First-principles data

We ran rev-vdW-DF2//r2SCAN+rVV10 on WF₆ on wurtzite ZnO(0001) fluorinated with 5.6 nm⁻² bridging F (coverage 0.92 per nm², reacted: split into WF5 (on O and Zn) and F (on Zn), 1 W-F bond opened) (remark: not checked against measurements; the slab has an unscreened polarization field; other products may be lower) and found that its reactive adsorption energy from the gas (negative if exothermic) is -1.47 eV.

When gaseous GaMe2(OiPr) (name: isopropoxodimethylgallium) is calculated with G0W0@ωB97X-D3(BJ)//ωB97X-D3(BJ), the binding energy of occupied level 1 (counted from the highest, with levels of like energy grouped) is 9.8 eV.